Simulation summary

compound & space group & system & method & remark & result \\
\hline
TiMnRhGe & F-43m & - & HISS & - & theoretical smallest direct gap 2.096 eV; hole mass (harmonic mean over directions) 0.357 m_e \\
NbMnRu$_2$ & P4/mmm & - & r²SCAN & - & net magnetic moment 1.0 μB per atom \\
HgBe3STe3 & Amm2 & - & GGA-PBEsol & - & volume 23 Å³ per atom \\
Cs$_2$RuClBr$_5$ & I4mm & - & HSE12s & doubtful & theoretical band gap 2.0 eV \\
CuGaC4N4 & P-43m & +0.75% uniaxial strain along [111] & DFT-LDA & - & theoretical band gap 3.3 eV \\
Ta5V & P-3m1 & - & HSE & - & formation energy 0.0 eV per atom \\
LaMgZn$_2$ & Amm2 & - & HSE & without LO-TO splitting & highest zone-center phonon frequency 191 cm⁻¹ \\
MnNbPt$_2$ & P4/mmm & - & r²SCAN & - & density 14.67 g/cm³; mean distance to the nearest neighbour 2.771 Å; lattice constant a 3.918 Å; lattice constant c 3.966 Å; mean distance from the Mn site to its 12 nearest neighbours 2.782 Å \\